Calculated properties

According to DFT-r2SCAN, CoNi2 (I4/mmm) has a V_zz at the Co nucleus of -1.39 ×10²¹ V/m², a η_Q(Co) of 0.00, an unsigned quadrupole coupling constant (QCC) of Co of 14.1 MHz, a position of the highest-frequency peak in the cobalt NQR spectrum of 3.02 MHz, a V_zz at the Ni nucleus of -0.55 ×10²¹ V/m² and a η_Q(Ni) of 0.00.